Computed values

diamond cubic silicon, complex formed by substitutional antimony and substitutional carbon (Sb_Si–C_Si), net spin moment: 0 μB for charge +1, 1 μB for charge 0 by DFT-r2SCAN (remark: the pair isn't bound at some charges; such energies were too low in their lab check) -> vertical photoionization energy (electron release from charge 0) 0.50 eV, vertical emission energy if radiative (hole capture at charge 0) 0.27 eV